Compound; Symmetry; Method; Remark; ΔE_mix vs. Fm-3m NaF and Fm-3m NaCl [meV atom⁻¹]
Na4ClF3; Pm-3m; PBE; doubtful: the cell and its end members may not have kept one structure; 113.1